DFT results

Compound  Space group  Case  Functional  Remark  Result
TlHg2AgTe4  I-42m, no. 121  -  ωB97X  -  theoretical direct band gap 3.495 eV
ZnNiGe  Imma, no. 74  -  PBEsol  -  bulk modulus B 118 GPa
InAgCl4  I-4, no. 82  -  LDA  without LO-TO splitting  maximum zone-center phonon frequency (no LO-TO splitting) 315 cm⁻¹
SrSnAs  Cmcm  -  MS-B86bl  doubtful: it includes the strain energy of another functional's geometry  E_form -0.62 eV atom⁻¹
RbNaGe2H6  Pm  -  PET-OMat-S (machine-learned potential)  doubtful: it relaxed to a cell whose proportions differ from the given one's by over 8%  E_form -0.10 eV atom⁻¹
Sn3Ge5  R3m  -  r2SCAN  -  near-Fermi-level density of states (DOS, window half-width ≈ 0.2 eV) 0.091 states/eV per atom
VPd7  Fm-3m  -  HISS  without LO-TO splitting  maximum zone-center phonon frequency (no LO-TO splitting) 219 cm⁻¹
CaMgVI6  P312  +2% biaxial strain in the (0001) plane  PBEsol+DMFT  -  largest paramagnetic-state d-shell local moment at long times 3.017 Bohr magnetons; largest instantaneous d-shell magnetic moment 3.098 Bohr magnetons
TaZr3N  Pm-3m, no. 221  -  HISS+SOC  -  near-Fermi-level density of states (DOS, window half-width ≈ 0.2 eV) 0.448 states/eV per atom
In4Ca2SiGe3  Cm, no. 8  -  PET-MAD-S 1.6 (machine-learned potential)  -  bulk modulus B 50 GPa
CSi7  Cm, no. 8  -  TASK  -  near-Fermi-level density of states (DOS, window half-width ≈ 0.2 eV) 0.019 states/eV per atom
PbFeMn2  P4/mmm, no. 123  -  r2SCAN  -  net magnetic moment μ 2.64 μB per atom
PdRuTi4  P4/mmm, no. 123  -  BEEF-vdW  -  volume per atom 15.8 Å^3/atom
GaAuSe2O8  C2/m, no. 12  -  HSE06  without LO-TO splitting  maximum zone-center phonon frequency (no LO-TO splitting) 980 cm⁻¹
NbZrSe4  P2/m, no. 10  -  LDA (VWN)  -  near-Fermi-level density of states (DOS, window half-width ≈ 0.2 eV) 0.480 states/eV per atom
Cu2InYO4  R-3m, no. 166  periodic 1/1 multilayer  PET-OMat-S (machine-learned potential)  -  volume per atom 15.0 Å^3/atom
LuLaS3  Cmcm, no. 63  -  r2SCAN  -  static εr 17.9
AuIr2Mg6  P-3m1, no. 164  -  PBEsol  without LO-TO splitting  maximum zone-center phonon frequency (no LO-TO splitting) 336 cm⁻¹
Al4CuIr2Mo  P4mm, no. 99  -  PET-OMat-S (machine-learned potential)  without LO-TO splitting  maximum zone-center phonon frequency (no LO-TO splitting) 404 cm⁻¹
VTaHf2S4Se4  C2/m, no. 12  -  PBEsol+DMFT  -  largest paramagnetic-state d-shell local moment at long times 1.964 Bohr magnetons; largest instantaneous d-shell magnetic moment 2.389 Bohr magnetons; m*/m_band 3.467
CoCaGeSi2  I4mm, no. 107  -  mBEEF  -  E_form -0.36 eV atom⁻¹
AlGa5P4Sb2  Pmm2, no. 25  under biaxial strain of -0.75% in the (001) plane  B1WC  -  theoretical band gap 1.07 eV
Zr2V2CN3  Pm  -  r2SCAN+rVV10  doubtful: it includes the strain energy of another functional's geometry  E_form -1.39 eV atom⁻¹
AlIn2NSb2  I-4m2, no. 119  -  WC  -  near-Fermi-level density of states (DOS, window half-width ≈ 0.2 eV) 0.268 states/eV per atom